DFT results

We ran PBE+D3(BJ) on a 2D sheet of ScGaS3 (two monolayers in the same orientation, sulfur above sulfur) and found that its bilayer E_bind per unit area is 0.233 J/m^2.

When ordered Ga0.5Al0.5As0.25P0.5Sb0.25 (space group Pm) is calculated with PBEsol, the ρ is 4.090 g cm⁻³, the mean NN distance is 2.411 Å, the a-axis length is 6.956 Å, the cell length b is 4.013 Å, the cell parameter along the c axis is 6.969 Å and the interaxial angle β in the conventional cell is 109.4 degrees.